Compound	Space group	System	Functional	Remark	Maximum atom-resolved spin moment [Bohr magnetons]
Rb2KFe2O4	#63	-	PBE+U	-	3.710
NaCr2O4	#74	-	DFT (PBEsol)	not the ground state	2.308
VSnS4	P-3m1	-0.5% uniaxial strain along [1-100]	optB88-vdW	-	1.195
CuNiAsO4	P21/c	-	DFT (r2SCAN)	-	1.670